- RuAgCu intermetallic (No. 156): PET-OMat-S (machine-learned potential) B_0 162 GPa